monoclinic Cd$_4$Hg$_2$Se$_5$Te [Cm, monoclinic]
functional: HISS+SOC
computed widest gap near the Fermi level: 0.930 eV
computed gap between filled and empty levels: 0.930 eV

orthorhombic ordered BaSe$_{0.25}$Te$_{0.75}$ [Pmmm, orthorhombic], neutral vacant Ba site (site 1 of 3), supercell size: 32 atoms
functional: PBEsol
computed widest gap near the Fermi level: 1.597 eV
computed gap between filled and empty levels: 0.000 eV

triclinic InPS$_3$Se [P1, triclinic]
functional: PBEsol
computed widest gap near the Fermi level: 1.921 eV
computed gap between filled and empty levels: 1.921 eV

BaSnO3 [Imma]
functional: PBEsol
computed widest gap near the Fermi level: 0.996 eV
computed gap between filled and empty levels: 0.996 eV
observed: BaSnO3 (Pm-3m): band gap 3.0 eV